| Compound | Functional | Result |
|---|---|---|
| Sn in Si(001) at +1.5% strain under Sb at Δμ = −0.48 eV | VASP (PBE) | E_surf 0.776 J m-2; critical Δμ for surface clearing -0.954 eV; averaged surface stress -0.0677 N/m; distance to the nearest phase boundary 0.42 eV |
| Si-doped Ge(001) with +1.2% applied strain in Bi ambient (Δμ_Bi = −0.08 eV) | Our DFT code (r2SCAN) | E_surf 0.390 J m-2; critical Δμ for surface clearing -0.756 eV; averaged surface stress -0.263 N/m; distance to the nearest phase boundary 0.68 eV; E_seg 0.0880 eV |